formula, space group, method, crystal density [g/cm^3], ΔE vs. competing phases [meV per atom], cohesive energy per atom [eV per atom], DOS(EF) [per eV per atom]
TiPdP, Pnma, r2SCAN meta-GGA, 7.14, 12, 5.03, 0.46
BaTaTe3, "P63/mmc, no. 194", r2SCAN+rVV10, 7.26, 107, 4.61, 0.36
RaHf4S8, R3m, r2SCAN meta-GGA, 5.54, -8, 5.80, 0.34
TiAuAl, P63/mmc, r2SCAN+rVV10, 9.28, -34, 4.71, 0.57